[DFT-r2SCAN] Hf1 La1 N1 O2 (I2_12_12_1): reciprocal of the direction-averaged inverse hole effective mass = 1.190 m_0